Crystal	Symmetry	Case	Method	Calculated largest eigenvalue gap in the neighborhood of the Fermi level [eV]	Calculated E$_{gap}$ (HOMO-LUMO) [eV]
ThOPo	P4/nmm	I substituting for Po, 1 in 8	HSE06	0.961	0.000
In$_{2}$Al$_{2}$As$_{3}$Sb	Amm2, no. 38	-	HSE06	0.670	0.670
Cd$_{2}$SeTe	P3m1, no. 156	-	RS-DDH	1.141	1.141
Ga$_{4}$Al$_{4}$P$_{7}$As	R3m, no. 160	substitutional Zn on the Al site (Zn$_{\mathrm{Al}}$) (site 4 of 4), 1 out of 12	LDA	1.154	0.000